Simulation summary

We ran HSE06 on interstitial Ca in amorphous Si3N4 (mean over sites) (remark: this method missed its lab check in oxides; a learned potential made the glass; only 1 of 6 sites gave a value) and found that its vertical charge transition level above the VBM, charge +1 to +2 is -0.03 eV, its vertical transition level (+1 → +2), depth below the conduction band minimum is 3.95 eV, its vertical charge transition level above the VBM, charge +1 to 0 is 3.00 eV and its vertical transition level (+1 → 0), depth below the conduction band minimum is 0.91 eV.

When amorphous germanium-antimony-selenium-sulfur (41 at.% Ge, 7 at.% Sb, 28 at.% Se and 24 at.% S) is calculated with r2SCAN+rVV10 (remark: a learned potential made the glass; this method failed its lab check; its conductivities tend to be low), the κ at 300 K in the Allen-Feldman model is 0.200 W m⁻¹ K⁻¹ and the thermal diffusivity κ/(ρc) at 300 K is 0.136 mm²/s.

We ran r2SCAN+rVV10 on amorphous Si33.6Sr7.9O25.8N32.8 (remark: a learned potential made the glass) and found that its harmonic specific heat at 100 K is 0.205 J/(g K), its harmonic specific heat at 150 K is 0.328 J/(g K), its harmonic specific heat at 200 K is 0.435 J/(g K), its harmonic specific heat at 250 K is 0.527 J/(g K), its harmonic specific heat at 300 K is 0.604 J/(g K) and its harmonic specific heat at 400 K is 0.718 J/(g K).

We ran r2SCAN+rVV10 on amorphous germanium-arsenic-sulfur (31 at.% Ge, 31 at.% As and 38 at.% S) (remark: a learned potential made the glass; this method failed its lab check; its conductivities tend to be low) and found that its Allen–Feldman thermal conductivity κ_AF at T = 600 K is 0.220 W m⁻¹ K⁻¹.

We ran r2SCAN+rVV10 on amorphous Ta-Nb-Zr-Y-O (cation ratio Ta:Nb:Zr:Y = 38:30:22:10) (remark: a learned potential made the glass) and found that its harmonic specific heat at 500 K is 0.446 J/(g K) and its harmonic specific heat at 600 K is 0.462 J/(g K).

We ran r²SCAN on amorphous germanium-arsenic-tellurium-selenium (9 at.% Ge, 16 at.% As, 29 at.% Te and 46 at.% Se) (remark: a learned potential made the glass) and found that its static k value is 14.921.

When amorphous cobalt-zirconium (82 at.% Co and 18 at.% Zr) is calculated with r²SCAN (remark: a learned potential made the glass), the harmonic specific heat at 500 K is 0.376 J/(g K) and the harmonic specific heat at 600 K is 0.379 J/(g K).

We ran r2SCAN with HSE06's shift on amorphous Al-doped ZrO2 (7 cation % Al) (remark: a learned potential made the glass) and found that its calculated optical band gap (Tauc) is 5.047 eV and its refractive index (633 nm) is 2.179.

When amorphous Zr-Ta-Hf-O (cation ratio Zr:Ta:Hf = 62:24:14) is calculated with r2SCAN+rVV10 (remark: a learned potential made the glass; this method failed its lab check; its conductivities tend to be low), the Allen–Feldman thermal conductivity κ_AF at T = 100 K is 0.443 W m⁻¹ K⁻¹, the Allen–Feldman thermal conductivity κ_AF at T = 150 K is 0.627 W m⁻¹ K⁻¹, the Allen–Feldman thermal conductivity κ_AF at T = 200 K is 0.761 W m⁻¹ K⁻¹, the Allen–Feldman thermal conductivity κ_AF at T = 250 K is 0.858 W m⁻¹ K⁻¹, the Allen–Feldman thermal conductivity κ_AF at T = 400 K is 1.01 W m⁻¹ K⁻¹ and the Allen–Feldman thermal conductivity κ_AF at T = 500 K is 1.06 W m⁻¹ K⁻¹.

When amorphous Ta56Ti37Nb7 oxide is calculated with r2SCAN+rVV10 (remark: a learned potential made the glass), the electronic contribution to the dielectric constant is 4.71 and the ε_static is 23.4.

We ran r2SCAN+rVV10 on amorphous germanium-antimony-selenium (14 at.% Ge, 20 at.% Sb and 66 at.% Se) (remark: a learned potential made the glass; its conductivities tend to be high) and found that its glass-limit thermal conductivity at 300 K from Cahill's formula is 0.26 W m⁻¹ K⁻¹, its high-temperature limit of the Cahill-Pohl minimum thermal conductivity is 0.26 W m⁻¹ K⁻¹, its v_L is 2.18 km/s and its shear wave velocity is 1.19 km/s.

When amorphous Zr50N31Al19 is calculated with r²SCAN (remark: a learned potential made the glass), the harmonic specific heat at 100 K is 0.190 J/(g K), the harmonic specific heat at 150 K is 0.272 J/(g K), the harmonic specific heat at 200 K is 0.325 J/(g K), the harmonic specific heat at 250 K is 0.360 J/(g K), the harmonic specific heat at 300 K is 0.383 J/(g K) and the harmonic specific heat at 400 K is 0.410 J/(g K).